Simulation summary

Crystal	Symmetry	Case	Method	Remark	Result	measured
Ba2FeAgO6	Fm-3m, cubic	-	r2SCAN	not the ground state	heat of formation -1.73 eV/atom	-
BaTiRuAs2	I-4m2, tetragonal	-	PBEsol	-	phonon-limited basal-plane resistivity at 300 K 36.16 μΩ-cm; phonon contribution to the c-axis resistivity at 300 K 158.3 μΩ-cm; λ_ep 0.542; average distance an electron travels between collisions at 300 K 5.133 nm	-
CaTiB4	P6/mmm, hexagonal	-	optB88-vdW	-	D(E) averaged from about 0.2 eV below to about 0.2 eV above E_F 0.325 states/eV per atom	-
SiO2 (silica)	I-42d, tetragonal	-	r2SCAN	-	crystal density 2.232 g/cm^3; mean nearest-neighbor separation 1.613 Å; lattice parameter along the a axis 4.945 Å; c-axis lattice parameter 7.313 Å; mean interatomic distance between oxygen and its 2 nearest neighbouring atoms 1.613 Å	a = 5.07, c = 7.17 Å (β-cristobalite); SiO2 (amorphous, fused quartz fiber): density 2.2 g/cm³
CuAlTe2	R-3m	-	r2SCAN	-	mean atomic volume 22.5 Å³/atom	-
Ir2CoNi	C2/m, monoclinic	uniaxially strained by +0.75% along [100]	LDA	-	net magnetization 0.52 μB/atom	-
Ir2PdGa3	P4/mmm, tetragonal	+4.5% [100]/[001] shear strain	optB88-vdW	-	D(E) averaged from about 0.2 eV below to about 0.2 eV above E_F 0.260 states/eV per atom; strain-induced change in total energy 2.833 meV per atom; shear component of the stress tensor 1.516 GPa	-
MoNiAl2	Fm-3m, cubic	-	MACE-MPA-0 (machine-learned potential)	-	Hill shear modulus 59.70 GPa; polycrystalline Young's modulus (Hill) 160.2 GPa; elastic constant C11 221.5 GPa; elastic constant C12 141.7 GPa; elastic constant C44 78.20 GPa; Poisson's ratio (Hill) 0.341	-
Fe2GaB2	Cmmm, orthorhombic	-	PBEsol	without LO-TO splitting	highest optical phonon frequency at Γ 910 1/cm	-
GaO	Immm	+1.5% biaxial strain in the (001) plane	r2SCAN	-	mean atomic volume 13.8 Å³/atom	-
NbWSe4	Cm, monoclinic	-	HSE06	-	theoretical band gap 0.00 eV	-
TaRu3	Pm-3m	-	LDA (VWN)	-	D(E) averaged from about 0.2 eV below to about 0.2 eV above E_F 1.121 states/eV per atom; Fermi velocity averaged over the Fermi surface 4.823 10⁵ m/s	-
RbLiMgTe2	I-4m2, tetragonal	-	r2SCAN	-	harmonic mean of the directional hole effective masses 0.823 m₀	-
Ca3Zn3S5Se	P3m1, trigonal	-	r2SCAN	-	CBM effective mass 0.24 m₀	-
ZrCu2Sn	Fm-3m	-	PBEsol+SOC	-	heat of formation -0.21 eV/atom	-
Sr2CaFe3Si6	C2/m, monoclinic	-	r2SCAN	-	mean atomic volume 18.2 Å³/atom	-
Zr3Se2Te4	P-3m1, trigonal	-	rVV10	-	K_0 31 GPa	-
Co4Si	I4/m	-	WC	-	net magnetization 0.91 μB/atom	-
sphalerite-type cadmium telluride	-	-	DD-RSH-CAM	-	theoretical band gap 1.53 eV	band gap 1.49 eV (zincblende, 298 K, direct)
Be3ZnSe4	P-43m, cubic	at 4 gigapascals	r2SCAN	-	mean atomic volume 17.7 Å³/atom	-
LaPdAuAg	R3m, rhombohedral	-	mBEEF	-	D(E) averaged from about 0.2 eV below to about 0.2 eV above E_F 0.380 states/eV per atom; Fermi velocity averaged over the Fermi surface 5.613 10⁵ m/s	-
TaVMoRu	P4mm, tetragonal	+1.5% biaxial strain parallel to (100)	HSE06	-	mean atomic volume 15.2 Å³/atom	-
Na2AsInTe4	P2/m, monoclinic	-	MACE-MPA-0 (machine-learned potential)	-	mean atomic volume 29.9 Å³/atom	-
CdHg2ZnTe4	Cm, monoclinic	-	rMS-RPBEl	doubtful: the gap is so narrow that the bands may be crossed or inverted	theoretical band gap 0.06 eV	-
AgIn2SbS2	I-4m2, tetragonal	-	HSE06	-	theoretical band gap 0.27 eV	-
Hf2ZrSnS8	C2/m, monoclinic	-	r2SCAN	doubtful: it includes the strain energy of another functional's geometry	heat of formation -1.45 eV/atom	-
NbRuPt2	P4/mmm, tetragonal	-	HSE06	-	lowest zone-centre optic mode frequency (negative when imaginary) 110.9 1/cm	-
ordered TaGe0.5Si1.5	C2, monoclinic	-	PBEsol	-	ρ(300 K) 27.0 μΩ-cm	TaGe0.5Si1.5 (alloy, P6222): resistivity 73 μΩ cm (298 K)
IrCuAl3	I4mm, tetragonal	-	rev-vdW-DF2	-	D(E) averaged from about 0.2 eV below to about 0.2 eV above E_F 0.351 states/eV per atom	-
CsHO	Cmc21	-	PBEsol	-	theoretical min. direct gap 3.927 eV	-
Tl2NbIO6	R3m, rhombohedral	-	r2SCAN	-	ε_s 19.6	-
ordered BCl1.5I1.5	P-6, hexagonal	at 1.5 gigapascals	DD-PBE0	-	theoretical band gap 4.55 eV	-